Simulation summary

r²SCAN+U predicts that O<sub>4</sub>VW (#2) has a per-atom electron population of the occupied V(3d) states of 3.1, an occupied V 3d band centre relative to the VBM of -2.36 eV, a per-atom electron population of the occupied W(5d) states of 3.2, an occupied W 5d band centre relative to the VBM of -5.13 eV, a per-atom electron population of the occupied O(2p) states of 4.9 and an occupied O 2p band centre relative to the VBM of -4.70 eV.
r²SCAN+rVV10 predicts that C13H18N2O2S (P-1) has a per-atom electron population of the occupied C(2p) states of 2.9, an occupied C 2p band centre relative to the VBM of -4.56 eV, a per-atom electron population of the occupied H(1s) states of 0.7, an occupied H 1s band centre relative to the VBM of -5.13 eV, a per-atom electron population of the occupied O(2p) states of 4.8 and an occupied O 2p band centre relative to the VBM of -3.63 eV.
HSE06 hybrid DFT gives KLiS (#194) a calculated energy band gap of 3.83 eV.
r2SCAN meta-GGA gives B<sub>3</sub>CoMoW<sub>2</sub> (#63) a V<sub>zz</sub> at the Co nucleus of 2.93 ×10²¹ V/m², a η<sub>Q</sub>(Co) of 0.35, a magnitude of the Co quadrupole coupling constant of 29.8 MHz and a highest nuclear quadrupole resonance frequency of cobalt of 6.31 MHz.
r2SCAN meta-GGA gives F<sub>4</sub>InTl (#15) a valence-band separation E<sub>v1</sub> − E<sub>v2</sub> of 1.07 eV.
r²SCAN shifted to the HSE06 gap gives SiO<sub>2</sub> (silicon dioxide) (#15) a direct absorption edge (α = 1 μm⁻¹) of 9.10 eV, a calculated optical absorption onset relative to E<sub>g</sub> of 1.66 eV, a direct absorption edge (α = 10 μm⁻¹) of 9.53 eV, an optical absorption coefficient for vertical transitions at a wavelength of 589 nm of 0.00 per μm and an ideal solar conversion efficiency of a 0.5 micron thick PV cell without phonon-assisted absorption of 0.0 %.
r2SCAN meta-GGA gives Pa8HfS17 (C2/m) an electronic density of states at the Fermi level N(E<sub>F</sub>) of 0.54 per eV per atom.
r²SCAN+U gives FeO<sub>12</sub>P<sub>3</sub>Ti<sub>2</sub> (#167) a V/N of 12.3 A^3/atom.
r2SCAN meta-GGA predicts that HPd<sub>3</sub>Tl (#221) has a R(450 nm) of 61 %, a R(550 nm) of 69 %, a R(633 nm) of 73 % and a R(650 nm) of 73 %.
r2SCAN meta-GGA gives BGa<sub>2</sub>Pt<sub>6</sub> (#225) an electronic density of states at the Fermi level N(E<sub>F</sub>) of 0.49 per eV per atom.
r²SCAN+rVV10 shifted to the HSE06 gap gives CeRbSe<sub>2</sub> (#166) an ordinary-ray index of refraction at a wavelength of 589 nm of 2.15 and a refractive index at 589 nm for light polarized along c of 2.04.
r2SCAN meta-GGA gives AuGaMn (#187) a density of states at the Fermi energy including spin-orbit interaction of 0.33 per eV per atom.
r²SCAN+rVV10 predicts that AsNaSr (#62) has a DOS effective mass m<sub>d</sub>* of the conduction band of 0.18 m_e, an effective density of states for electrons at room temperature of 1.8e+18 per cm³, an energy separation to the next conduction band of 0.16 eV, a hole effective mass of 0.74 m_e, a DOS effective mass m*<sub>DOS</sub> (holes) of 1.1 m_e and a N<sub>v</sub> at room temperature of 2.9e+19 per cm³.
r²SCAN+U gives CoF<sub>6</sub>Fr<sub>3</sub> (#2) a V/N of 22.0 A^3/atom.
r2SCAN meta-GGA gives Fe<sub>4</sub>Ni<sub>5</sub> (#139) a volume-normalised absorption cross-section of a small spherical particle in water over 400–700 nm of 12 μm²/μm³ and a volume-normalised absorption cross-section of a small spherical particle in water over 700–1350 nm of 5.0 μm²/μm³.
r2SCAN meta-GGA predicts that Hf<sub>5</sub>SeSn<sub>3</sub> (#193) has a formation energy per atom of -0.66 eV/atom.